Simulation summary

PET-MAD-S 1.6 (machine-learned potential) gives monoclinic Cu2 Hf1 Se5 Sr2 (C2/m) a Voigt–Reuss–Hill shear modulus of 25.46 GPa, a Hill Young's modulus EH of 65.43 GPa, a Poisson's ratio (Voigt–Reuss–Hill average) of 0.285, an aggregate compressional wave velocity VP of 3.698 km s⁻¹, a polycrystalline shear wave velocity of 2.028 km s⁻¹ and a Debye temperature from elastic constants of 235.0 K.
PBEsol predicts that rhombohedral K1 Lu2 Nb1 O6 (R3) has a Voigt–Reuss–Hill shear modulus of 53.51 GPa, a Hill Young's modulus EH of 140.3 GPa, an elastic constant C11 of 223.2 GPa, an elastic constant C12 of 111.6 GPa and an elastic constant C13 of 72.25 GPa.
PET-OMAD-S (machine-learned potential) gives orthorhombic Al5 As1 P1 Sb3 (Imm2) a Voigt–Reuss–Hill shear modulus of 30.66 GPa, a Hill Young's modulus EH of 78.43 GPa, a Poisson's ratio (Voigt–Reuss–Hill average) of 0.279, an empirical-model Hv of 4.630 GPa, an aggregate compressional wave velocity VP of 5.071 km s⁻¹ and a polycrystalline shear wave velocity of 2.808 km s⁻¹.
MACE-MPA-0+D3(BJ) (machine-learned potential) predicts that monoclinic O4 S1 Sb4 Se1 (Pm) has a Voigt–Reuss–Hill shear modulus of 10.02 GPa, a Hill Young's modulus EH of 26.58 GPa, a highest zone-center phonon frequency of the computed cell of 538.0 1/cm and a Poisson's ratio (Voigt–Reuss–Hill average) of 0.326.
PBEsol predicts that B2NP (Pmn21) has a Voigt–Reuss–Hill shear modulus of 204.1 GPa, a Hill Young's modulus EH of 471.6 GPa, a Poisson's ratio (Voigt–Reuss–Hill average) of 0.155, an empirical-model Hv of 30.82 GPa, an aggregate compressional wave velocity VP of 12.43 km s⁻¹ and a polycrystalline shear wave velocity of 7.942 km s⁻¹.
PET-MAD-S 1.6 (machine-learned potential) predicts that Cs2HfF6 (Fm-3m) has a Voigt–Reuss–Hill shear modulus of 6.90 GPa, a Hill Young's modulus EH of 18.35 GPa, an elastic constant C11 of 29.60 GPa, an elastic constant C12 of 12.02 GPa, an elastic constant C44 of 5.87 GPa and a Poisson's ratio (Voigt–Reuss–Hill average) of 0.329.
PET-OMAD-S (machine-learned potential) gives tetragonal Ga1 Sc1 Sr1 (P4/nmm) a Voigt–Reuss–Hill shear modulus of 19.74 GPa, a Hill Young's modulus EH of 50.38 GPa, an elastic constant C11 of 74.94 GPa, an elastic constant C12 of 9.35 GPa, an elastic constant C13 of 28.07 GPa and an elastic constant C33 of 56.93 GPa.
PET-OMAD-S (machine-learned potential) predicts that orthorhombic Ge1 Pb1 Si1 Sn1 (I212121) has a Voigt–Reuss–Hill shear modulus of 21.53 GPa, a Hill Young's modulus EH of 56.35 GPa, a highest zone-center phonon frequency of the computed cell of 341.6 1/cm, a mixing enthalpy with respect to I212121 Sn2GeSi and I212121 Pb2GeSi of -3.016 meV atom⁻¹, a Poisson's ratio (Voigt–Reuss–Hill average) of 0.308 and an aggregate compressional wave velocity VP of 3.552 km s⁻¹.
MACE-MPA-0 (machine-learned potential) predicts that tetragonal Ga1 Ru1 V1 (I4mm) has a Voigt–Reuss–Hill shear modulus of 67.48 GPa, a Hill Young's modulus EH of 182.0 GPa, an elastic constant C11 of 233.3 GPa, an elastic constant C12 of 178.7 GPa, an elastic constant C13 of 177.8 GPa and an elastic constant C33 of 271.2 GPa.
Stillinger-Weber (force field) gives trigonal Hg1 Te5 Zn4 (P3m1) a Voigt–Reuss–Hill shear modulus of 18.73 GPa, a Hill Young's modulus EH of 49.92 GPa, an elastic constant C11 of 78.41 GPa, an elastic constant C12 of 38.25 GPa, an elastic constant C13 of 34.44 GPa and an elastic constant C33 of 76.09 GPa.
MACE-MPA-0 (machine-learned potential) predicts that monoclinic Al6 Co1 Cu5 (C2/m) (remark: doubtful: it relaxed to a cell whose proportions differ from the given one's by over 8%) has a Voigt–Reuss–Hill shear modulus of 36.41 GPa, a Hill Young's modulus EH of 99.89 GPa, a highest zone-center phonon frequency of the computed cell of 332.2 1/cm, a Poisson's ratio (Voigt–Reuss–Hill average) of 0.372, an aggregate compressional wave velocity VP of 5.568 km s⁻¹ and a polycrystalline shear wave velocity of 2.516 km s⁻¹.
MACE-MPA-0 (machine-learned potential) gives Ag5Sn2 (P4/mmm) a Voigt–Reuss–Hill shear modulus of 8.48 GPa, a Hill Young's modulus EH of 24.26 GPa, an elastic constant C11 of 72.23 GPa, an elastic constant C12 of 44.40 GPa, an elastic constant C13 of 59.19 GPa and an elastic constant C33 of 60.79 GPa.
PBEsol predicts that orthorhombic Cd3 Mo1 N4 (Pmn21) has a Voigt–Reuss–Hill shear modulus of 36.70 GPa, a Hill Young's modulus EH of 100.4 GPa, a Poisson's ratio (Voigt–Reuss–Hill average) of 0.368, an aggregate compressional wave velocity VP of 5.087 km s⁻¹ and a polycrystalline shear wave velocity of 2.324 km s⁻¹.
B3LYP+SOC gives triclinic Be1 Ga2 Se1 Te3 (P1) a Voigt–Reuss–Hill shear modulus of 24.46 GPa, a Hill Young's modulus EH of 59.52 GPa, a highest zone-center phonon frequency of the computed cell of 432.6 1/cm, a Poisson's ratio (Voigt–Reuss–Hill average) of 0.217, an aggregate compressional wave velocity VP of 3.673 km s⁻¹ and a polycrystalline shear wave velocity of 2.209 km s⁻¹.
PET-OMat-S (machine-learned potential) predicts that orthorhombic B3 Mo2 (Imm2) has a Voigt–Reuss–Hill shear modulus of 205.8 GPa, a Hill Young's modulus EH of 501.7 GPa, a Poisson's ratio (Voigt–Reuss–Hill average) of 0.219, an aggregate compressional wave velocity VP of 8.647 km s⁻¹, a polycrystalline shear wave velocity of 5.189 km s⁻¹ and a Debye temperature from elastic constants of 800.1 K.
MACE-MPA-0 (machine-learned potential) gives cubic Ba3 Ga1 O1 (Pm-3m) a Voigt–Reuss–Hill shear modulus of 17.12 GPa, a Hill Young's modulus EH of 43.34 GPa, an elastic constant C11 of 54.39 GPa, an elastic constant C12 of 19.05 GPa, an elastic constant C44 of 16.76 GPa and a Poisson's ratio (Voigt–Reuss–Hill average) of 0.266.